Calculated properties

rubidium bismuth indium iodide (RbBiIn$_2$I$_6$) (R3) | HSE06 | calculated minimum direct energy gap 2.624 eV | G$_H$ 1.88 GPa | VRH Young's modulus 5.31 GPa | elastic stiffness constant C$_{11}$ 12.03 GPa | elastic stiffness constant C$_{12}$ 9.96 GPa | elastic stiffness constant C$_{13}$ 8.03 GPa
HgZn$_3$SeTe$_3$ (P3m1) | HSE06 | calculated minimum direct energy gap 0.702 eV | m$_h$* (harmonic average over directions) 0.236 m_0
scandium strontium tin oxide (Sc$_2$SrSnO$_6$) (R3), constrained to the Sc$_2$CaSnO$_6$ lattice | HSE06 | calculated minimum direct energy gap 5.246 eV
BaZnPH (P3m1) | HSE06 | calculated minimum direct energy gap 2.469 eV | m$_h$* (harmonic average over directions) 1.406 m_0
GaB$_2$As$_3$ (P3m1) | HSE06 | calculated minimum direct energy gap 1.282 eV
Sc$_2$SeTe$_2$ (R$\bar{3}$m), [1$\bar{1}$00], [11$\bar{2}$0] shear strain component = +1.5% | HSE06 | calculated minimum direct energy gap 1.699 eV
CaGaAlSe2S2 (P21) | r²SCAN | calculated minimum direct energy gap 1.769 eV
rutile SnO$_2$ (P4$_2$/mnm), under biaxial strain of +2.4% in the (110) plane | r²SCAN | calculated minimum direct energy gap 1.242 eV; vs lab value: unstrained SnO2 (rutile, P42/mnm): band gap 3.7 eV (0 K)